Calculated properties

crystal  symmetry  case  theory  remark  result
single Cu adatom on Zn-substituted W(110) (Zn in 1/4 of the top layer)  -  -  RPBE  not checked against measurements; the added element's arrangement is assumed  hopping barrier along the easiest diffusion direction 0.480 eV; adatom–substrate atom exchange barrier 0.652 eV
F⁻ + ZrH2F⁺ ion-pair channel of gas-phase ZrH2F2 under electron impact  -  -  PBE0-D3(BJ)//ωB97X-D3(BJ)  not checked against measurements  thermochemical threshold at 0 K 11.09 eV
a-InGaZnO (In:Ga:Zn = 4:1:1)  -  O atom (neighbours In at 2.06 Å (which has 5 O), In at 2.10 Å (5 O), In at 2.13 Å (5 O); 2.61 Å from the defect) at an O vacancy (charge 0; the missing O was bonded to 2 In and 2 Ga; nearest metals Ga at 1.5 Å, Ga at 1.7 Å, In at 2.3 Å, In at 2.4 Å and Ga at 3.4 Å)  r2SCAN ΔSCF  not checked against measurements; a learned potential made the glass; the structure isn't a minimum in HSE06  O 1s binding energy relative to the average for oxygen in the defect-free film -0.13 eV
diamond cubic Si  Fd-3m, No. 227  H interstitial defect next to a Fe interstitial defect, charge +2, spin 3/2, about Cs symmetry, nucleus: Si with 4 Si at 2.35 to 2.39 Å and 1 Fe at 2.81 Å, 2.81 Å from the atom with the most spin  r2SCAN on HSE06 geometries  the isotropic part lacks core polarization  isotropic HFCC of ²⁹Si -3.83 MHz; b(²⁹Si) (A∥ = a + 2b) 0.82 MHz
one S atom replacing one Si atom 0.4 Å under the Si-terminated (10-12) face of TaSi2  -  -  rev-vdW-DF2  -  height h of S above the top atoms of the bare surface -0.24 Å; S off-centering distance 0.37 Å; S–Ta NN distance 2.54 Å; S–Si NN distance 2.68 Å; S Bader charge -0.88 e; maximum displacement of the host atoms 0.08 Å
gas-phase dissociative ionization e⁻ + B(vinyl) → B⁺ + C2H3 + 2 e⁻  -  -  CCSD(T)//ωB97X-D3(BJ)  not checked against measurements  thermochemical threshold at 0 K 12.45 eV
CH3CO* → CH3* + CO* on Rh(211)  -  -  harmonic transition-state theory on rev-vdW-DF2  this method missed its lab check on barriers  log10 k_f(200 °C) in s⁻¹ 4.9; log10 k_f(300 °C) in s⁻¹ 6.3; log10 k_f(400 °C) in s⁻¹ 7.3; log10 of the reverse rate coefficient in s⁻¹ per surface site at 300 °C, for unit coverages of the reacting species -0.1
excess Cu atom in non-crystalline SiO2  -  charge -1, Fermi level at mid-gap, mean over cells' lowest sites  HSE06 on r2SCAN geometries  not checked against measurements; a learned potential made the glass  E_sol (ref. free Cu atom) 1.42 eV
a-InGaZnO4 obtained at a quenching rate of 270 K ps⁻¹  -  Ga atom (bonded to 4 O; 3.69 Å from the defect) at interstitial H (charge -1; as H on metal; nearest metals Zn at 1.6 Å, Zn at 1.8 Å, In at 2.7 Å, Zn at 3.2 Å and Zn at 3.6 Å)  DFT (r2SCAN)  such values missed their lab check; a learned potential made the glass; the structure isn't a minimum in HSE06; usually not the lowest form at this charge  ⁷¹Ga QCC (C_Q) 17.8 MHz; quadrupole asymmetry parameter η 0.70
Al  Fm-3m, No. 225  in shear on (111) along [11-2], other stresses relaxed  DFT (r2SCAN)  -  lowest phonon frequency at 10.5% shear strain (small-supercell wavevectors, translational modes excluded, negative if imaginary) 2.63 THz; lowest phonon frequency at 14% shear strain (small-supercell wavevectors, translational modes excluded, negative if imaginary) 1.25 THz
gaseous Hf(OMe)2  -  name: dimethoxohafnium  PBE0-D3(BJ)//ωB97X-D3(BJ)  not checked against measurements  IP_vert 6.52 eV; AIE 6.01 eV; EA_ad 0.26 eV; vertical detachment energy of the anion 0.49 eV
*CH3C(CH2)(O)C(CH)CH2 + *O → *CH3C(CH)(O)C(CH)CH2 + *OH on Ru(10-11)  -  -  optB88-vdW//rev-vdW-DF2  the same calculation in rev-vdW-DF2 missed its lab check  E_act vs. separately adsorbed reactants 1.57 eV
N1 Ta1  P-6m2, No. 187  WC-type structure, in tension along [10-10], other stresses relaxed  DFT (r2SCAN)  -  elastic strain energy per atom under a tensile strain of 15% 357.7 meV/atom; elastic strain energy per atom under a tensile strain of 17.5% 461.7 meV/atom; elastic strain energy per atom under a tensile strain of 20% 569.3 meV/atom; elastic strain energy per atom under a tensile strain of 22.5% 676.1 meV/atom
*CH3CC + *O → *CH2CC + *OH on Ni(111)  -  -  RPBE//rev-vdW-DF2  -  E_act vs. separately adsorbed reactants 1.30 eV
loss of O2CH from Ca(O2CH)2 to give Ca(O2CH) in the gas phase  -  -  r2SCAN-D4//ωB97X-D3(BJ)  not checked against measurements  bond cleavage energy at 0 K 5.51 eV
2H-WS2  -  Li on the W site  hybrid DFT (HSE06)  this charge state isn't settled  nearest-neighbour distance d_NN of Li (neighbour: S), charge -4 2.42 Å; off-centre displacement of the Li atom at charge -4 0.03 Å
a-InGaZnO (In:Ga:Zn = 3:1:2)  -  O atom (of a hydroxyl; neighbours Zn at 1.99 Å (which has 5 O), In at 2.21 Å (6 O), In at 2.45 Å (6 O); H at 0.967 Å; 0.97 Å from the defect) at interstitial H (charge +1; as a hydroxyl; nearest metals Zn at 2.5 Å, Ga at 2.5 Å, In at 2.6 Å, In at 2.8 Å and In at 2.9 Å)  HSE06 ΔSCF on r2SCAN geometries  a learned potential made the glass; without the cell's charged background, about 0.2 eV higher per unit of positive charge  O 1s binding energy relative to the average for oxygen in the defect-free film 1.62 eV
Σ13 (31-40) twin boundary in WC-type WC  -  -  PBEsol + SOC + Landauer transport  the same calculation in r2SCAN missed its lab check on pure metals' clean boundaries  specific resistance 16.8 fΩ m²; average electron reflection coefficient 82.1 %; Landauer conductance per unit cross-sectional area 0.04880 ×10¹⁵ S/m²
antipolar orthorhombic Pbca ZrO2 with a gadolinium cation fraction of 6.25% and a compensating oxygen-vacancy concentration of 1.56% of O sites  -  clamped to the polar phase's (111) plane at -2% biaxial strain, in its own lowest orientation, one quasi-random Zr30Gd2O63 cell  r2SCAN+rVV10  -  effective number of nearest neighbors of Gd 6.4; mean bond distance of Gd to its bonded neighbours 2.274 Å; effective number of nearest neighbors of Zr 6.7; mean bond distance of Zr to its bonded neighbours 2.134 Å; effective number of nearest neighbors of O 3.4; mean bond distance of O to its bonded neighbours 2.137 Å
solid Zn(C11H22N2PS2)2 (C11H22N2PS2 has SMILES CC(C)P([S-])(=NC(=S)N1CCCC1)C(C)C)  -  molecular crystal, space group P21/c, 4 formula units per primitive cell, an ordered model of a disordered crystal  rev-vdW-DF2  -  density ρ 1.372 g/cm^3; length of the crystallographic unique axis 15.159 Å
ordered Sc0.125Al0.875N  Cm, No. 8  As on the Al site, an ordered alloy, on the 2a site with 4 N neighbours at a mean 1.91 Å  hybrid DFT (HSE06)  a charge may not be stable; a further charge may be stable  lowest value of q among the stable charge states -4 e
H interstitial in amorphous In-Zn-O (In:Zn = 1:3)  -  charge +1, as a hydroxyl whose O is bonded to Zn at 1.94 Å, Zn at 1.98 Å, Zn at 2.04 Å, with the next O 1.52 Å from H  DFT (r2SCAN)  a learned potential made the glass; this method's wavenumbers just missed their lab check  harmonic O-H stretching frequency 2557 cm⁻¹; length of the O–H bond 1.026 Å; Bader charge on H 0.63 e
bare Ir(111)  -  Cl atom (bonded to 3 Ir of the surface) of reacted SiHCl3 (split into Cl2Si (on Ir), H (on Ir) and Cl (on Ir)), coverage 0.98 per nm²  r2SCAN ΔSCF on r2SCAN+rVV10 geometries  not checked against measurements; other products may be lower  Cl 2p3/2 CLS vs. Si-bonded Cl in gas-phase SiHCl3 (WF of the adsorbate-free surface added) -2.27 eV; Cl 2p3/2 initial-state shift vs. Si-bound Cl in SiHCl3(g), adsorbate-free surface work function added 1.52 eV; final-state contribution to the Cl 2p3/2 core-level shift relative to Cl bonded to Si in gas-phase SiHCl3, with the work function of the adsorbate-free surface added -3.79 eV
Al3 Ti1  I4/mmm, No. 139  Fe on the Ti site, rich limits set by the pure elements or spontaneous vacancies, ignoring other compounds  optB86b-vdW on r2SCAN geometries  not checked against measurements  heat of solution of bulk iron at the Ti-rich limit 1.25 eV; heat of solution of bulk iron at the Al-rich limit -0.37 eV
Pca2₁ ZrO2 with La on 3.12% and Ta on 3.12% of the cation sites  -  stress-free, one quasi-random Zr30LaTaO64 cell, uniform polarization reversal with the polar and spacer layers swapping roles  HSE06 on r2SCAN+rVV10 geometries  not checked against measurements; the saddle didn't fully converge; the band's highest image may be no saddle; may be too low, as this method's own top may lie elsewhere; another path to the same state is lower  ferroelectric switching barrier 32.3 meV per formula unit
gaseous SiH3(NH2)  -  name: aminosilane  B2GP-PLYP-D3(BJ)//ωB97X-D3(BJ)  not checked against measurements  IP_vert 9.99 eV; AIE 9.44 eV
monoclinic ZrO2(-111), hydroxylated (4.5 bridging OH per nm²)  -  MoO2Cl2 adsorbed on a full inhibitor layer of butylphosphonic acid (bound by BuPO3H2 + OH* → PC4H10O3* + H2O; 4.5 per nm²), 1.33 nm² cell  optB88-vdW//r2SCAN+rVV10  not checked against measurements; the reference layer relaxed to a lower form  adsorption energy for molecular (undissociated) adsorption, negative if favorable -0.66 eV
the reaction N2H4* + Cl* → NH2NH* + HCl* on Mo(110) precovered with 5.3 Cl per nm²  -  1.12 nm² cell  rev-vdW-DF2  this method missed its lab check on clean surfaces' barriers; the layer rearranges into a higher form than its reference, and a lower one may exist  E_act vs. separately adsorbed reactants 1.36 eV
an O vacancy near the interface of amorphous SiO2 on amorphous InGaZnO4  -  3.1 Å into the amorphous InGaZnO4 from interface 2, at a site bonded to 1 Ga + 1 In + 1 Zn, Fermi level at the VBM of amorphous InGaZnO4, against O2 molecules  DFT (r2SCAN)  one site in one model; not converged with the cell's size; a lower structure may be missing; not checked against measurements  formation energy for a defect charge of +2 0.79 eV
free-standing (-111) slab of monoclinic (P21/c) HfO2 with 2 cation layers  -  with 4 H2O taken up on each face per 44 Å² cell  r2SCAN+rVV10  not checked against measurements  out-of-plane distance between metal-ion layers 1 and 2, numbered from each free surface and averaged over the two 3.125 Å
amorphous Al2O3 film surface with an areal OH density of 7.2/nm²  -  HfCl4 adsorbed on a full inhibitor layer of acetylacetone (enol) (bound by Hacac + OH* → C5H7O2* + H2O; 3.6 per nm²), 1.11 nm² cell  transition-state theory on rev-vdW-DF2//r2SCAN+rVV10  not checked against measurements; one patch of a glass that a learned potential made; the slab has a lower form; with estimated vibrations  Arrhenius activation energy E_a,des for desorption of the intact molecule, T = 250 °C 1.34 eV; log10 of the rate coefficient for molecular desorption in s⁻¹ at 150 °C 1.1; log10 of the rate coefficient for molecular desorption in s⁻¹ at 250 °C 4.1; log10 of the rate coefficient for molecular desorption in s⁻¹ at 350 °C 6.2
amorphous In-Ga-Zn oxide (In:Ga:Zn = 3:1:1)  -  O atom (bonded to 3 In and 1 Ga at 1.93 to 2.35 Å) (the higher in coupling of 2 such), defect-free, quenched sample 2  DFT (r2SCAN)  such values missed their lab check; a learned potential made the glass; the sign means little, as η is near 1  oxygen-17 quadrupolar coupling C_Q 1.10 MHz; quadrupole asymmetry parameter η 0.94